Formula  Space group  System  Theory  Result
Zr3NiIrAuAl3  P-6  -  r2SCAN  Zr 4d projected DOS at the Fermi level (states/eV per Zr atom) 0.37; Ni 3d projected DOS at the Fermi level (states/eV per Ni atom) 0.18; Ir 5d projected DOS at the Fermi level (states/eV per Ir atom) 0.19; Au 5d projected DOS at the Fermi level (states/eV per Au atom) 0.072; Al 3p projected DOS at the Fermi level (states/eV per Al atom) 0.13
NaTlCd2O4 (sodium thallium cadmium oxide)  I4/mmm  -  r2SCAN  effective mass of conduction electrons within the a–b plane 0.22 m_e; electron effective mass along the c axis 0.17 m_e
intermetallic Y3RuAu2  P4/mmm  99Ru Mössbauer resonance  r2SCAN  chemical isomer shift of Ru relative to ruthenium metal -0.16 mm/s; signed quadrupole coupling constant (QCC) of Ru 0.20 mm/s; EFG tensor eigenvalue V_zz for Ru 2.61 ×10²¹ V/m²; Ru quadrupolar asymmetry parameter η_Q 0.00
CoGaRhS4 (cobalt gallium rhodium sulfide)  P4_122  -  r2SCAN  electronic DOS at the Fermi energy 0.26 per eV per atom
intermetallic TiIr3Ga2  P4/mmm  -  r2SCAN  electronic DOS at the Fermi energy 0.30 per eV per atom
YHfGe  I4/mmm  -  r2SCAN  ρλ along the worst axis 29.6 ×10⁻¹⁶ Ω m²; transport spin polarization P_t 37 %
SrAgScTe3 (strontium silver scandium telluride)  Cmcm  -  r2SCAN  r²SCAN bandgap excluding SOC 0.68 eV
intermetallic Sc2Zn2Ga  Cmmm  -  r2SCAN  CIE L* 73; colour parameter a* 5; b* coordinate in CIELAB colour space 0.00; C* value in CIELAB color space 5